{"formula": "strontium platinum oxide (Sr4PtO6)", "sg": "R-3c", "xc": "r2SCAN shifted to the HSE06 gap", "ordinary index no at 589 nm (E ⊥ c)": 2.07, "refractive index n in the crystallographic c direction at λ = 589 nm": 2.10}
{"formula": "AuInGeS3", "sg": "Cmcm", "xc": "r²SCAN", "Vzz at the In nucleus [×10²¹ V/m²]": 9.40, "EFG asymmetry parameter η at the In site": 0.06, "absolute value of the nuclear quadrupole coupling constant of indium [MHz]": 175, "highest-frequency In NQR line [MHz]": 29.2, "Vzz at the Ge nucleus [×10²¹ V/m²]": 10.6, "EFG asymmetry parameter η at the Ge site": 0.45}
{"formula": "Fe6OF11", "sg": "Cm", "xc": "r2SCAN+U", "compression modulus [GPa]": 114}
{"formula": "thallium gadolinium copper sulfide (TlGd2Cu3S5)", "sg": "Cmcm", "xc": "r²SCAN", "Vzz at the Tl nucleus [×10²¹ V/m²]": 4.95, "EFG asymmetry parameter η at the Tl site": 0.18, "Vzz at the Gd nucleus [×10²¹ V/m²]": -6.05, "EFG asymmetry parameter η at the Gd site": 0.46, "absolute value of the nuclear quadrupole coupling constant of gadolinium [MHz]": 186, "highest-frequency Gd NQR line [MHz]": 96.1}